La₃YO (Pm3̄m, #221), in the La₃InO lattice by DFT-PBEsol => Drude plasma energy (mean over directions) 4.413 eV, resistivity times mean free path, ρλ (mean over directions) 12.24 10⁻¹⁶ Ω m²
YHfPt4Ga2 (P-6m2) by DFT-PBEsol => density of states within about 0.2 eV of the Fermi level 0.488 states/eV per atom, shear modulus (Hill average) 57.27 GPa, Young's modulus (Hill average) 154.1 GPa, elastic constant C11 258.1 GPa, elastic constant C12 156.7 GPa, elastic constant C13 107.6 GPa